DFT results

At the r2SCAN meta-GGA level, Pd in Fm-3m (in tension along [111], other stresses relaxed) (remark: a lower, probably false magnetic state was set aside; past the first instability in r2SCAN) shows a d(Pd–Pd) (most elongated Pd–Pd bond, tensile strain ε = 10%) of 2.931 Å, a d(Pd–Pd) (most elongated Pd–Pd bond, tensile strain ε = 12.5%) of 2.976 Å, a d(Pd–Pd) (most elongated Pd–Pd bond, tensile strain ε = 15%) of 3.022 Å, a d(Pd–Pd) (most elongated Pd–Pd bond, tensile strain ε = 17.5%) of 3.068 Å, a d(Pd–Pd) (most elongated Pd–Pd bond, tensile strain ε = 18.8%) of 3.092 Å and a d(Pd–Pd) (most elongated Pd–Pd bond, tensile strain ε = 20%) of 3.115 Å.